{"compound": "AlN", "system": "B substituting for N, charge -2, no free-carrier scattering, 1e20 defects/cm³, averaged over directions", "method": "PBEsol (partly with r2SCAN force constants) + T-matrix and Boltzmann transport", "remark": "the same calculation in r2SCAN missed its lab check on dopants that give free carriers; the defect's scattering is probably a little low; the change in the bonds probably reaches beyond the atoms calculated", "LTC at 300 K with the defect modelled solely by changes in interatomic force constants [W/m-K]": 160}